Simulation summary

| Formula | Method | Conduction band offset ΔEc (positive if lower in GaAs) [eV] | Valence band offset ΔEv (positive if lower in In0.25Al0.0625Ga0.6875As) [eV] | Computed Eg(GaAs) [eV] | Computed Eg(In0.25Al0.0625Ga0.6875As) [eV] |
|---|---|---|---|---|---|
| GaAs/In0.25Al0.0625Ga0.6875As on GaAs(001) | HSE06+SOC | -0.179 | -0.070 | 1.304 | 1.055 |